Simulation summary

According to r²SCAN, the (1 0 0) facet of Y₂CuGa₂ in C2/m (terminated by Cu over Y) has a mean of the two principal surface stresses (tension positive) of 0.8 N/m.

At the r2SCAN+rVV10 level, NaCu₂HfCl₈ in P1̄ shows an E_exfol of 11.3 meV/Å^2, an energy per atom required to isolate a layer from the bulk of 48 meV per atom, a monolayer E_vac − E_VBM of 6.64 eV and an electron affinity of an isolated layer of 6.21 eV.